{"compound": "Ba2Tl2O5", "space_group": "Ima2", "system": "+1.2% isotropic strain within the (001) plane", "method": "HSE06", "energy relative to the unstrained structure [meV/atom]": 2.404, "mean in-plane stress (negative in compression) [GPa]": 1.745}
{"compound": "orthorhombic BaSi2", "system": "uniaxially strained by +1% along [001]", "method": "PBEsol", "energy relative to the unstrained structure [meV/atom]": 0.444, "longitudinal stress in uniaxial tension (+) or compression (−) [GPa]": 0.511}
{"compound": "LiLa2AuO2Te2", "space_group": "P-4m2", "system": "+0.75% isotropic strain within the (001) plane", "method": "PBEsol", "energy relative to the unstrained structure [meV/atom]": 0.868, "mean in-plane stress (negative in compression) [GPa]": 0.879}
{"compound": "antifluorite K2Te", "system": "uniaxial [001] strain of +4.5%, laterally clamped", "method": "SCAN", "energy relative to the unstrained structure [meV/atom]": 4.621, "longitudinal stress in uniaxial tension (+) or compression (−) [GPa]": 1.080}
{"compound": "BaCa4Cd", "space_group": "P4/mmm", "system": "+3% isotropic strain within the (001) plane", "method": "HSE06", "remark": "doubtful", "energy relative to the unstrained structure [meV/atom]": 3.841}
{"compound": "Al2BP3", "space_group": "P3m1", "system": "-1.5% (0001) biaxial strain, out-of-plane dimension fixed", "method": "PBEsol", "energy relative to the unstrained structure [meV/atom]": 5.597, "mean in-plane stress (negative in compression) [GPa]": -3.510}
{"compound": "Ga2AlP2As", "space_group": "P3m1", "system": "+2.4% isotropic strain within the (0001) plane", "method": "r2SCAN+D3(BJ)", "energy relative to the unstrained structure [meV/atom]": 14.12, "mean in-plane stress (negative in compression) [GPa]": 4.335}
{"compound": "chalcopyrite CdGeAs2", "system": "[001], [110] shear strain component = +3.6%", "method": "SOGGA", "energy relative to the unstrained structure [meV/atom]": 3.819, "τ [GPa]": 1.374}
{"compound": "InGaY2N4", "space_group": "R3m", "system": "uniaxially strained by +2.4% along [11-20]", "method": "r2SCAN", "energy relative to the unstrained structure [meV/atom]": 3.266, "longitudinal stress in uniaxial tension (+) or compression (−) [GPa]": 2.659}
{"compound": "LiHg2BSe4", "space_group": "I-4", "system": "-1.5% isotropic strain within the (001) plane", "method": "r2SCAN", "energy relative to the unstrained structure [meV/atom]": 2.275, "mean in-plane stress (negative in compression) [GPa]": -1.075}
{"compound": "Zr3Ti3Ge2As", "space_group": "P-62m", "system": "+2% isotropic strain within the (0001) plane", "method": "HSE06", "remark": "doubtful", "energy relative to the unstrained structure [meV/atom]": 8.774}
{"compound": "Li2Ba2ZrS5", "space_group": "C2/m", "system": "-0.5% isotropic strain within the (001) plane", "method": "WC", "energy relative to the unstrained structure [meV/atom]": 0.403, "mean in-plane stress (negative in compression) [GPa]": -0.556}